With r2SCAN meta-GGA, we obtain for LaTaNbIr2 (space group I-4m2) a ħω_p of 4.53 eV, a r.m.s. Fermi speed of 5.16 ×10⁵ m/s, a ρ_0λ product of 12.8 ×10⁻¹⁶ Ω m², a minimum plasma frequency of 3.52 eV, a maximum plasma frequency of 4.95 eV and a resistivity × MFP along the best axis of 10.7 ×10⁻¹⁶ Ω m². With r2SCAN meta-GGA, we obtain for epsilon-Ag₃Sn a ħω_p of 6.49 eV, a r.m.s. Fermi speed of 10.9 ×10⁵ m/s, a ρ_0λ product of 13.1 ×10⁻¹⁶ Ω m², a minimum plasma frequency of 6.07 eV, a maximum plasma frequency of 7.02 eV and a resistivity × MFP along the best axis of 11.8 ×10⁻¹⁶ Ω m².